Calculated properties

At the G0W0@ωB97X-D3(BJ)//ωB97X-D3(BJ) level, gaseous Ru(cod)(CO) (name: carbonyl(1,5-cyclooctadiene)ruthenium) (remark: not checked against measurements) shows a BE of occupied level 1 (levels counted from the highest, degeneracies grouped) of 6.8 eV, a BE of occupied level 2 (levels counted from the highest, degeneracies grouped) of 7.7 eV, a BE of occupied level 3 (levels counted from the highest, degeneracies grouped) of 7.9 eV, a BE of occupied level 4 (levels counted from the highest, degeneracies grouped) of 8.2 eV, a BE of occupied level 5 (levels counted from the highest, degeneracies grouped) of 9.4 eV and a BE of occupied level 6 (levels counted from the highest, degeneracies grouped) of 9.7 eV.
According to G0W0@ωB97X-D3(BJ)//ωB97X-D3(BJ), gaseous Zr(GeH3)(NMe2)3 (name: tris(dimethylamido)(germyl)zirconium) (remark: not checked against measurements) has a BE of occupied level 1 (levels counted from the highest, degeneracies grouped) of 8.1 eV, a BE of occupied level 2 (levels counted from the highest, degeneracies grouped) of 8.6 eV, a BE of occupied level 3 (levels counted from the highest, degeneracies grouped) of 10.7 eV, a BE of occupied level 4 (levels counted from the highest, degeneracies grouped) of 11.2 eV, a BE of occupied level 5 (levels counted from the highest, degeneracies grouped) of 13.2 eV and a BE of occupied level 6 (levels counted from the highest, degeneracies grouped) of 14.0 eV.
At the G0W0@ωB97X-D3(BJ)//ωB97X-D3(BJ) level, gaseous WCl3 (name: tungsten trichloride) (remark: not checked against measurements) shows a BE of occupied level 1 (levels counted from the highest, degeneracies grouped) of 8.6 eV, a BE of occupied level 2 (levels counted from the highest, degeneracies grouped) of 9.6 eV, a BE of occupied level 3 (levels counted from the highest, degeneracies grouped) of 12.1 eV, a BE of occupied level 4 (levels counted from the highest, degeneracies grouped) of 12.5 eV, a BE of occupied level 5 (levels counted from the highest, degeneracies grouped) of 12.7 eV and a BE of occupied level 6 (levels counted from the highest, degeneracies grouped) of 13.2 eV.
According to G0W0@ωB97X-D3(BJ)//ωB97X-D3(BJ), gaseous Sn(OH)(dmamp) (name: (1-dimethylamino-2-methyl-2-propoxo)(hydroxo)tin) has a BE of occupied level 1 (levels counted from the highest, degeneracies grouped) of 8.4 eV.
According to G0W0@ωB97X-D3(BJ)//ωB97X-D3(BJ), gaseous CaBr (name: calcium monobromide) (remark: not checked against measurements) has a BE of occupied level 1 (levels counted from the highest, degeneracies grouped) of 6.3 eV, a BE of occupied level 2 (levels counted from the highest, degeneracies grouped) of 9.9 eV, a BE of occupied level 3 (levels counted from the highest, degeneracies grouped) of 10.7 eV and a BE of occupied level 4 (levels counted from the highest, degeneracies grouped) of 22.3 eV.
According to G0W0@ωB97X-D3(BJ)//ωB97X-D3(BJ), gaseous SiMe(NCO) (name: (isocyanato)(methyl)silicon) has a BE of occupied level 1 (levels counted from the highest, degeneracies grouped) of 8.9 eV, a BE of occupied level 2 (levels counted from the highest, degeneracies grouped) of 11.7 eV, a BE of occupied level 3 (levels counted from the highest, degeneracies grouped) of 12.1 eV, a BE of occupied level 4 (levels counted from the highest, degeneracies grouped) of 13.4 eV, a BE of occupied level 5 (levels counted from the highest, degeneracies grouped) of 14.6 eV and a BE of occupied level 6 (levels counted from the highest, degeneracies grouped) of 16.1 eV.
At the G0W0@ωB97X-D3(BJ)//ωB97X-D3(BJ) level, gaseous GaCl(AsH3) (name: (arsine)chlorogallium) shows a BE of occupied level 1 (levels counted from the highest, degeneracies grouped) of 9.2 eV.
According to G0W0@ωB97X-D3(BJ)//ωB97X-D3(BJ), gaseous MnCp(CO)2(PF3) (name: dicarbonyl(cyclopentadienyl)(trifluorophosphine)manganese) (remark: not checked against measurements) has a BE of occupied level 1 (levels counted from the highest, degeneracies grouped) of 8.1 eV, a BE of occupied level 2 (levels counted from the highest, degeneracies grouped) of 8.5 eV, a BE of occupied level 3 (levels counted from the highest, degeneracies grouped) of 10.0 eV, a BE of occupied level 4 (levels counted from the highest, degeneracies grouped) of 12.3 eV, a BE of occupied level 5 (levels counted from the highest, degeneracies grouped) of 13.7 eV and a BE of occupied level 6 (levels counted from the highest, degeneracies grouped) of 14.1 eV.
According to G0W0@ωB97X-D3(BJ)//ωB97X-D3(BJ), gaseous Cu(OMe)2 (name: dimethoxocopper) (remark: not checked against measurements) has a BE of occupied level 1 (levels counted from the highest, degeneracies grouped) of 9.4 eV, a BE of occupied level 2 (levels counted from the highest, degeneracies grouped) of 9.8 eV, a BE of occupied level 3 (levels counted from the highest, degeneracies grouped) of 10.0 eV, a BE of occupied level 4 (levels counted from the highest, degeneracies grouped) of 10.7 eV, a BE of occupied level 5 (levels counted from the highest, degeneracies grouped) of 10.8 eV and a BE of occupied level 6 (levels counted from the highest, degeneracies grouped) of 11.0 eV.
At the G0W0@ωB97X-D3(BJ)//ωB97X-D3(BJ) level, gaseous Ga(NHMe) (name: (methylamido)gallium) shows a BE of occupied level 1 (levels counted from the highest, degeneracies grouped) of 8.7 eV.
According to G0W0@ωB97X-D3(BJ)//ωB97X-D3(BJ), gaseous GeBr4 (name: germanium tetrabromide) has a BE of occupied level 1 (levels counted from the highest, degeneracies grouped) of 11.0 eV, a BE of occupied level 2 (levels counted from the highest, degeneracies grouped) of 11.5 eV, a BE of occupied level 3 (levels counted from the highest, degeneracies grouped) of 11.9 eV, a BE of occupied level 4 (levels counted from the highest, degeneracies grouped) of 13.7 eV and a BE of occupied level 5 (levels counted from the highest, degeneracies grouped) of 17.9 eV.
According to G0W0@ωB97X-D3(BJ)//ωB97X-D3(BJ), gaseous Ga(allyl)3 (name: tris(allyl)gallium) has a BE of occupied level 1 (levels counted from the highest, degeneracies grouped) of 8.5 eV.
According to G0W0@ωB97X-D3(BJ)//ωB97X-D3(BJ), gaseous TiF3Cl (name: chlorotrifluorotitanium) (remark: not checked against measurements) has a BE of occupied level 1 (levels counted from the highest, degeneracies grouped) of 12.9 eV, a BE of occupied level 2 (levels counted from the highest, degeneracies grouped) of 14.0 eV, a BE of occupied level 3 (levels counted from the highest, degeneracies grouped) of 15.7 eV, a BE of occupied level 4 (levels counted from the highest, degeneracies grouped) of 16.2 eV, a BE of occupied level 5 (levels counted from the highest, degeneracies grouped) of 16.6 eV and a BE of occupied level 6 (levels counted from the highest, degeneracies grouped) of 17.0 eV.
According to G0W0@ωB97X-D3(BJ)//ωB97X-D3(BJ), gaseous NiOCl (name: chlorooxonickel) (remark: not checked against measurements) has a BE of occupied level 1 (levels counted from the highest, degeneracies grouped) of 11.4 eV, a BE of occupied level 2 (levels counted from the highest, degeneracies grouped) of 11.5 eV, a BE of occupied level 3 (levels counted from the highest, degeneracies grouped) of 11.5 eV, a BE of occupied level 4 (levels counted from the highest, degeneracies grouped) of 12.0 eV, a BE of occupied level 5 (levels counted from the highest, degeneracies grouped) of 12.1 eV and a BE of occupied level 6 (levels counted from the highest, degeneracies grouped) of 12.6 eV.
According to G0W0@ωB97X-D3(BJ)//ωB97X-D3(BJ), gaseous MgBr2 (name: magnesium dibromide) has a BE of occupied level 1 (levels counted from the highest, degeneracies grouped) of 11.0 eV.
According to G0W0@ωB97X-D3(BJ)//ωB97X-D3(BJ), gaseous GaMe3(PH3) (name: trimethyl(phosphine)gallium) has a BE of occupied level 1 (levels counted from the highest, degeneracies grouped) of 9.2 eV.